DFT results

compound; system; functional; remark; isotropic hyperfine coupling constant of ¹⁷⁷Hf [MHz]; ¹⁷⁷Hf anisotropic hyperfine parameter b (A∥ = a + 2b) [MHz]
m-hafnium oxide; W–Sr complex (W_{Hf}–Sr_{Hf}), charge +1, spin 1/2, about C1 symmetry, nucleus: Hf with 7 O at 1.97 to 2.56 Å, 2.08 Å from the atom with the most spin; DD-PBE0 on HSE06 geometries; "this charge is never the stable one; the isotropic part lacks core polarization"; -24.8; -0.88